DFT results

rhombohedral RhCuK2Cl6 (space group R-3, no. 148) (temperature: 600) was studied in a constant relaxation time in r²SCAN, where its undoped Seebeck coefficient at 600 K equals -154 uV/K.